Task: estimate the Stillinger-Weber (force field) result for Cd₃STeSe (Pmm2, No. 25) ((1,1) superlattice).
Answer: bulk modulus 51 GPa

Task: estimate the PBE+D3(BJ) result for ZrBr₄ (P2/c, No. 13).
Answer: theoretical band gap 2.75 eV